{"compound": "wurtzite aluminium antimonide", "space_group": "P63mc, hexagonal", "system": "Si(Al)", "method": "r2SCAN+rVV10 with HSE06 band edges", "unpaired electron number in the q = +1 state": 0.00, "unpaired electron number in the q = 0 state": 1, "unpaired electron number in the q = -1 state": 0.00}
{"compound": "Ba2Ru7O18", "space_group": "P-1, triclinic", "system": "(0 0 1) slab, O termination above Ba, from the bulk band edges", "method": "HSE", "EA [eV]": 4.31}